Simulation summary

| Formula | System | Theory | Remark | Result |
|---|---|---|---|---|
| substrate-free HfO₂ film 3 cation layers thick, cut parallel to the (010) plane of the monoclinic P21/c crystal | bare | HSE06 on r²SCAN+rVV10 geometries | not checked against measurements; it may have no barrier to the lower form; only metastable | surface energy (mean of both faces) 2.14 J/m2; excess energy over the monoclinic bulk crystal (space group P21/c) 1173.7 meV per cation; absolute vacuum-level difference between the two surfaces 0.00 eV |
| a free-standing (010) film of 4 cation layers cut from polar orthorhombic (Pca21) Hf0.5Zr0.5O2 | polar axis c, Hf and Zr in alternate planes, with 2 × (O replaced by 2 F) on each face per 27 Å² cell | HSE06 on r²SCAN+rVV10 geometries | not checked against measurements; it may have no barrier to the lower form; only metastable | surface energy (mean of both faces, relative to the crystal and free HF and H2O at 0 K) -0.89 J/m2; energy with respect to the bulk monoclinic (P21/c) phase and isolated HF and H₂O molecules at 0 K -301.4 meV per cation; substitution energy per O replaced with 2 F, relative to the clean slab, with HF as reactant and H₂O as by-product (negative if exothermic) -2.236 eV; absolute vacuum-level difference between the two surfaces 2.25 eV; ionization energy shift with respect to the bare film (referenced to the bulk band edge, average of both faces) 1.30 eV |
| freestanding ZrO₂ membrane with (110) faces and 6 cation layers, derived from the tetragonal P42/nmc polymorph | indexed on a 3.6 × 3.6 × 5.2 Å cell, bare | HSE06 on r²SCAN+rVV10 geometries | not checked against measurements; it may have no barrier to the lower form; only metastable | surface energy (mean of both faces) 1.78 J/m2; excess energy over the monoclinic bulk crystal (space group P21/c) 586.4 meV per cation; absolute vacuum-level difference between the two surfaces 0.01 eV |